Computed values

Compound	Case	Functional	Remark	e²qQ/h (⁹¹Zr) [MHz]
m-ZrO$_{2}$	V$_{O}$–V$_{Zr}$ center, charge -3, spin 1/2, on the O site with 3 Zr at a mean 2.09 Å, about C1 symmetry, nucleus: Zr with 6 O at 2.05 to 2.27 Å, 3.43 Å from the atom with the most spin	r2SCAN on HSE06 geometries	not checked against measurements	-49.8